Calculated properties

r²SCAN run on IrSbS [Pca2_1, no. 29] finished: net magnetic moment = 0.00 μB per atom